## phosphorus substituted for nickel at the (111) twin boundary in MnP-structured NiSi, 0.88 solute atoms per nm²
DFT-PBEsol results
remark: not checked against measurements
minimum E_seg with respect to an equivalent bulk NiSi site (negative if bound): -1.35 eV